Relaxed structures from a DFT study of Ru(EtCp)2 adsorbed on bare hexagonal La2O3(0001)

They can include metastable forms and reference structures, such as a clean host or a free molecule. Learned potentials proposed many of the starting structures, and made any amorphous part.

A slab (C14H18La36O54Ru), relaxed in r2SCAN+rVV10 with the first 45 atoms held:
123
Lattice="11.7859 0 0 -5.893 10.2069 0 0 0 34" pbc="T T F"
O 1.963 1.134 5
O 5.891 1.134 5
O 9.82 1.134 5
O -0.001 4.536 5
O 3.927 4.536 5
O 7.856 4.536 5
O -1.966 7.938 5
O 1.963 7.938 5
O 5.891 7.938 5
La -0.001 2.267 5.603
La 3.928 2.267 5.603
La 7.856 2.267 5.603
La -1.965 5.67 5.603
La 1.963 5.67 5.603
La 5.892 5.67 5.603
La -3.93 9.072 5.603
La -0.001 9.072 5.603
La 3.928 9.072 5.603
O 3.926 0 7.106
O 7.855 0 7.106
O 11.784 0 7.106
O 1.962 3.402 7.106
O 5.891 3.402 7.106
O 9.819 3.402 7.106
O -0.002 6.805 7.106
O 3.926 6.805 7.106
O 7.855 6.805 7.106
La 1.96 1.131 8.585
La 5.888 1.131 8.585
La 9.817 1.131 8.585
La -0.005 4.533 8.585
La 3.924 4.533 8.585
La 7.853 4.533 8.585
La -1.969 7.936 8.585
La 1.96 7.936 8.585
La 5.888 7.936 8.585
O -0.004 2.265 9.241
O 3.924 2.265 9.241
O 7.853 2.265 9.241
O -1.968 5.668 9.241
O 1.96 5.668 9.241
O 5.889 5.668 9.241
O -3.933 9.07 9.241
O -0.004 9.07 9.241
O 3.924 9.07 9.241
O 1.962 1.132 11.025
O 5.886 1.133 11.037
O 9.818 1.131 11.034
O -0.002 4.534 11.022
O 3.923 4.531 11.036
O 7.857 4.534 11.012
O -1.97 7.937 11.021
O 1.96 7.933 11.033
O 5.891 7.936 11.022
La 0.002 2.268 11.691
La 3.916 2.262 11.694
La 7.853 2.275 11.678
La -1.968 5.667 11.679
La 1.955 5.662 11.682
La 5.897 5.666 11.674
La -3.931 9.074 11.687
La -0.011 9.068 11.681
La 3.929 9.068 11.674
O -1.974 3.421 13.15
O 1.942 3.4 13.15
O 5.919 3.425 13.152
O -0.022 6.804 13.161
O 3.947 6.806 13.166
O 7.856 6.79 13.161
O -1.98 10.184 13.162
O 1.959 10.197 13.173
O 5.884 10.187 13.162
La 9.812 1.117 14.639
La 3.942 4.557 14.631
La 1.961 1.124 14.714
La 5.907 1.134 14.656
La -0.01 4.538 14.665
La 7.858 4.537 14.661
La -1.97 7.928 14.663
La 1.956 7.945 14.654
La 5.878 7.931 14.651
O -0.026 2.256 15.231
O 3.946 2.283 15.199
O 1.964 5.679 15.228
O 7.866 2.267 15.258
O -1.964 5.667 15.279
O 5.894 5.668 15.282
O -3.943 9.058 15.263
O -0.009 9.069 15.273
O 3.92 9.065 15.283
H 1.988 3.275 16.685
H -2.07 10.109 17.107
H 6.236 0.271 17.404
H 5.476 1.885 17.485
H 4.5 3.875 17.547
H 3.238 6.078 17.529
C 1.816 3.233 17.749
H -4.502 9.227 17.811
H -0.255 2.413 17.899
C 6.128 1.177 18.01
H 7.113 1.632 18.108
H 4.916 6.271 18.068
C -2.473 10.103 18.11
C 3.952 5.826 18.319
C 0.623 2.791 18.399
C 4.077 4.306 18.462
C -3.767 9.63 18.491
C 2.759 3.659 18.737
Ru 2.3 1.538 19.036
H 3.589 6.273 19.247
C 4.114 0.333 19.282
H 4.785 4.064 19.261
C 5.526 0.825 19.364
H 6.141 0.052 19.84
C 0.823 2.94 19.805
C -3.882 9.77 19.905
H 5.563 1.693 20.03
C 2.133 3.475 20.011
C 3.232 0.125 20.391
H -4.74 9.502 20.503
H 0.112 2.691 20.577
H 2.581 3.703 20.967
H 3.46 0.351 21.422

A slab (C14H18La36O54Ru), relaxed in r2SCAN+rVV10 with the first 45 atoms held:
123
Lattice="11.7859 0 0 -5.893 10.2069 0 0 0 34" pbc="T T F"
O 1.963 1.134 5
O 5.891 1.134 5
O 9.82 1.134 5
O -0.001 4.536 5
O 3.927 4.536 5
O 7.856 4.536 5
O -1.966 7.938 5
O 1.963 7.938 5
O 5.891 7.938 5
La -0.001 2.267 5.603
La 3.928 2.267 5.603
La 7.856 2.267 5.603
La -1.965 5.67 5.603
La 1.963 5.67 5.603
La 5.892 5.67 5.603
La -3.93 9.072 5.603
La -0.001 9.072 5.603
La 3.928 9.072 5.603
O 3.926 0 7.106
O 7.855 0 7.106
O 11.784 0 7.106
O 1.962 3.402 7.106
O 5.891 3.402 7.106
O 9.819 3.402 7.106
O -0.002 6.805 7.106
O 3.926 6.805 7.106
O 7.855 6.805 7.106
La 1.96 1.131 8.585
La 5.888 1.131 8.585
La 9.817 1.131 8.585
La -0.005 4.533 8.585
La 3.924 4.533 8.585
La 7.853 4.533 8.585
La -1.969 7.936 8.585
La 1.96 7.936 8.585
La 5.888 7.936 8.585
O -0.004 2.265 9.241
O 3.924 2.265 9.241
O 7.853 2.265 9.241
O -1.968 5.668 9.241
O 1.96 5.668 9.241
O 5.889 5.668 9.241
O -3.933 9.07 9.241
O -0.004 9.07 9.241
O 3.924 9.07 9.241
O 1.961 1.129 11.024
O 5.888 1.132 11.024
O 9.814 1.133 11.022
O -0.004 4.532 11.01
O 3.923 4.533 11.034
O 7.855 4.531 11.021
O -1.969 7.939 11.036
O 1.957 7.937 11.037
O 5.89 7.94 11.034
La -0.004 2.267 11.679
La 3.925 2.259 11.692
La 7.849 2.262 11.688
La -1.963 5.661 11.674
La 1.95 5.663 11.678
La 5.894 5.664 11.673
La -3.93 9.078 11.683
La -0.005 9.08 11.694
La 3.921 9.078 11.681
O 3.919 0.011 13.149
O 7.86 0.013 13.161
O 11.769 0.018 13.162
O -1.952 3.404 13.161
O 1.931 3.397 13.15
O 5.902 3.417 13.159
O -0.012 6.766 13.154
O 3.931 6.806 13.176
O 7.86 6.776 13.166
La 7.851 4.548 14.65
La 3.934 4.55 14.638
La -1.98 7.91 14.632
La 1.95 1.137 14.663
La 5.894 1.135 14.716
La 9.826 1.139 14.662
La -0.004 4.53 14.665
La 1.965 7.922 14.659
La 5.877 7.935 14.652
O 3.92 2.292 15.223
O -0.01 9.045 15.206
O -3.942 9.062 15.222
O -0.002 2.264 15.285
O 7.857 2.282 15.256
O -1.967 5.665 15.284
O 1.965 5.659 15.263
O 5.89 5.676 15.286
O 3.923 9.078 15.273
H 4.029 0.045 16.669
H 7.869 0.193 17.109
H 2.871 8.132 17.414
H -3.644 7.763 17.519
H 1.095 7.971 17.496
H -1.107 7.794 17.551
C 3.973 0.225 17.731
H 7.386 2.739 17.799
H 3.625 2.426 17.864
C 2.034 7.77 18.023
C 7.662 0.547 18.109
H -2.962 6.222 18.07
H 2.141 6.69 18.129
C -3.07 7.28 18.316
C 3.744 1.481 18.371
C 7.408 1.904 18.481
C -1.698 7.945 18.463
C -1.812 9.411 18.727
Ru 5.672 0.68 19.022
H -3.645 7.37 19.239
H -1.134 7.463 19.267
C 1.739 9.94 19.285
C 2.031 8.474 19.375
C 3.711 1.244 19.778
C 7.22 1.938 19.895
H 3.01 8.34 19.852
H 1.303 8.005 20.043
C -1.977 10.052 19.996
C 7.354 0.604 20.388
H 3.56 1.989 20.544
H 7.01 2.816 20.487
H -1.949 9.558 20.956
H 7.269 0.296 21.42

A slab (C14H18La36O54Ru), relaxed in r2SCAN+rVV10 with the first 45 atoms held:
123
Lattice="11.7859 0 0 -5.893 10.2069 0 0 0 34" pbc="T T F"
O 1.963 1.134 5
O 5.891 1.134 5
O 9.82 1.134 5
O -0.001 4.536 5
O 3.927 4.536 5
O 7.856 4.536 5
O -1.966 7.938 5
O 1.963 7.938 5
O 5.891 7.938 5
La -0.001 2.267 5.603
La 3.928 2.267 5.603
La 7.856 2.267 5.603
La -1.965 5.67 5.603
La 1.963 5.67 5.603
La 5.892 5.67 5.603
La -3.93 9.072 5.603
La -0.001 9.072 5.603
La 3.928 9.072 5.603
O 3.926 0 7.106
O 7.855 0 7.106
O 11.784 0 7.106
O 1.962 3.402 7.106
O 5.891 3.402 7.106
O 9.819 3.402 7.106
O -0.002 6.805 7.106
O 3.926 6.805 7.106
O 7.855 6.805 7.106
La 1.96 1.131 8.585
La 5.888 1.131 8.585
La 9.817 1.131 8.585
La -0.005 4.533 8.585
La 3.924 4.533 8.585
La 7.853 4.533 8.585
La -1.969 7.936 8.585
La 1.96 7.936 8.585
La 5.888 7.936 8.585
O -0.004 2.265 9.241
O 3.924 2.265 9.241
O 7.853 2.265 9.241
O -1.968 5.668 9.241
O 1.96 5.668 9.241
O 5.889 5.668 9.241
O -3.933 9.07 9.241
O -0.004 9.07 9.241
O 3.924 9.07 9.241
O 5.889 1.111 11.036
O 3.956 4.55 10.985
O 7.823 4.551 10.986
O -1.953 7.944 11.031
O 1.944 7.945 11.039
O 5.889 7.903 10.988
O 1.937 1.144 11.077
O 9.841 1.146 11.084
O -0.005 4.508 11.077
La 3.928 2.292 11.68
La 7.847 2.295 11.679
La -1.996 5.659 11.681
La 1.987 5.655 11.681
La 5.889 5.668 11.678
La -3.952 9.052 11.679
La -0.008 9.068 11.679
La 3.946 9.05 11.679
La 0 2.269 11.755
O 2.184 3.524 13.112
O 9.594 3.531 13.132
O 5.893 9.959 13.132
O 3.881 0.007 13.217
O 7.891 0.02 13.22
O 5.889 3.358 13.177
O -3.899 6.824 13.181
O -0.018 6.751 13.221
O 3.897 6.818 13.169
La 2.021 1.085 14.63
La 9.753 1.091 14.62
O 0 2.284 14.602
La -0.016 4.624 14.641
La 5.892 1.135 14.683
La 3.915 4.519 14.675
La 7.866 4.521 14.695
La -1.982 7.931 14.695
La 1.97 7.934 14.684
La 5.892 7.941 14.679
O 3.923 2.244 15.339
O 1.95 5.678 15.334
O 5.885 5.661 15.25
O -0.004 9.068 15.27
O 3.915 9.071 15.339
O 7.855 2.245 15.351
O -1.965 5.675 15.366
O -3.927 9.071 15.359
H 5.336 10.163 17.228
H 2.366 4.379 17.328
C -0.261 0.972 17.454
H 9.557 2.07 17.52
H 1.971 0.834 17.646
C -1.149 2.088 17.604
C 1.079 1.448 17.656
H 3.829 2.426 17.844
C 1.028 2.856 17.946
C -0.354 3.242 17.899
H -0.734 4.239 18.081
C 2.18 3.771 18.225
C 3.452 3.053 18.654
H 4.232 3.773 18.908
H 1.867 4.488 18.99
H -4.468 9.012 18.992
Ru -0.083 1.736 19.465
H 3.266 2.426 19.53
H -3.436 7.948 19.957
C -4.296 8.618 19.996
H 6.62 8.02 20.274
H 2.748 0.085 20.721
H 4.772 9.508 20.672
C 11.099 0.253 20.936
C -4.056 9.749 20.989
C 0.712 0.523 21.09
H 9.302 1.576 21.12
C 10.373 1.461 21.169
C 0.836 1.912 21.427
C -0.469 2.488 21.474
H 1.765 2.429 21.617
H -0.703 3.517 21.699
H -3.875 9.325 21.984

A slab (C14H18La36O54Ru), relaxed in r2SCAN+rVV10 with the first 45 atoms held:
123
Lattice="11.7859 0 0 -5.893 10.2069 0 0 0 34" pbc="T T F"
O 1.963 1.134 5
O 5.891 1.134 5
O 9.82 1.134 5
O -0.001 4.536 5
O 3.927 4.536 5
O 7.856 4.536 5
O -1.966 7.938 5
O 1.963 7.938 5
O 5.891 7.938 5
La -0.001 2.267 5.603
La 3.928 2.267 5.603
La 7.856 2.267 5.603
La -1.965 5.67 5.603
La 1.963 5.67 5.603
La 5.892 5.67 5.603
La -3.93 9.072 5.603
La -0.001 9.072 5.603
La 3.928 9.072 5.603
O 3.926 0 7.106
O 7.855 0 7.106
O 11.784 0 7.106
O 1.962 3.402 7.106
O 5.891 3.402 7.106
O 9.819 3.402 7.106
O -0.002 6.805 7.106
O 3.926 6.805 7.106
O 7.855 6.805 7.106
La 1.96 1.131 8.585
La 5.888 1.131 8.585
La 9.817 1.131 8.585
La -0.005 4.533 8.585
La 3.924 4.533 8.585
La 7.853 4.533 8.585
La -1.969 7.936 8.585
La 1.96 7.936 8.585
La 5.888 7.936 8.585
O -0.004 2.265 9.241
O 3.924 2.265 9.241
O 7.853 2.265 9.241
O -1.968 5.668 9.241
O 1.96 5.668 9.241
O 5.889 5.668 9.241
O -3.933 9.07 9.241
O -0.004 9.07 9.241
O 3.924 9.07 9.241
O 1.96 1.129 11.029
O 5.887 1.128 11.021
O 9.818 1.127 11.013
O -0.007 4.534 11.039
O 3.929 4.534 11.04
O 7.854 4.537 11.031
O -1.967 7.932 11.029
O 1.959 7.942 11.012
O 5.888 7.933 11.033
La -0.012 2.258 11.676
La 3.928 2.257 11.677
La 7.857 2.26 11.68
La -1.972 5.67 11.693
La 1.96 5.683 11.679
La 5.894 5.67 11.689
La -3.93 9.065 11.686
La -0.002 9.068 11.686
La 3.919 9.071 11.682
O -3.928 6.808 13.15
O 7.858 0.008 13.165
O 11.767 0.004 13.163
O 1.958 3.394 13.178
O 5.905 3.365 13.167
O 9.809 3.353 13.157
O 0.03 6.822 13.155
O 3.891 6.829 13.157
O -1.966 10.205 13.157
La 0.019 4.517 14.639
La 3.91 4.519 14.648
La 1.96 1.133 14.657
La 5.894 1.144 14.658
La 9.818 1.138 14.669
La 7.845 4.516 14.67
La -1.964 7.939 14.668
La 1.963 7.933 14.685
La 5.87 7.946 14.652
O -1.941 5.647 15.184
O 5.862 5.662 15.194
O -3.936 9.075 15.239
O 0 2.263 15.29
O 3.923 2.258 15.277
O 7.854 2.269 15.296
O 1.966 5.658 15.284
O -0.01 9.081 15.263
O 3.925 9.076 15.279
H -3.764 6.712 16.566
H 0.134 6.884 17.242
H -1.268 9.316 17.346
H 6.469 8.751 17.401
C 7.948 6.45 17.608
H 2.569 7.305 17.593
H 1.671 8.849 17.569
H 5.172 7.575 17.673
H -2.303 4.837 17.854
C 1.819 7.911 18.112
C 0.499 7.148 18.241
C 6.021 8.088 18.153
C -3.068 5.459 18.293
C -1.347 8.983 18.372
C 7.047 7.068 18.53
H 0.665 6.203 18.767
C -0.552 7.94 18.95
H 4.788 9.673 18.956
Ru -2.661 7.417 19.145
H 2.227 8.169 19.092
H 3.003 0.134 19.258
C 5.498 8.924 19.312
C -2.185 9.534 19.387
C 8.299 5.47 19.659
C 7.274 6.457 19.804
H 6.321 9.435 19.817
H 4.984 8.304 20.049
C -0.898 7.866 20.338
H 8.686 4.841 20.446
C -1.908 8.841 20.607
H 6.762 6.702 20.722
H -0.471 7.179 21.054
H -2.373 9.027 21.562
